Simulation summary

Crystal  Space group  Functional  Energy below which phonons contribute half of the electrical resistivity at 77 K [meV]
Y3Ni4B4C3  #139  r²SCAN  19